Computed values

L21 Co2FeSi, Na replacing Co, 1-in-16 replacement | OFR2 (remark: doubtful: it includes the strain energy of another functional's geometry) | substitution energy E_sub 3.49 eV
CdHgMgO3 (Cc, no. 9) | r²SCAN | avg. distance from Hg to its 4 NNs 2.289 Å | avg. distance from Cd to its 4 NNs 2.209 Å
ordered LaZnSi0.5Ge0.5 (C2/m, no. 12) | PET-OMAD-S (machine-learned potential) | transverse acoustic velocity vT in polycrystalline form 2.701 km/s | ΘD (elastic) 318.2 K
rock-salt YN (Fm-3m, no. 225), La replacing Y, 1-in-27 replacement | LDA (remark: doubtful: it includes the strain energy of another functional's geometry) | substitution energy E_sub 1.76 eV